Calculated properties

crystal & space group & method & Fermi-level density of states g(E$_{F}$) in the presence of SOC [per eV per atom] \\
\hline
hexagonal IrTh$_{2}$As$_{2}$ & P6$_{3}$/mmc & r2SCAN meta-GGA & 0.63 \\
monoclinic HgScY & P2$_{1}$/m & r2SCAN meta-GGA & 0.39 \\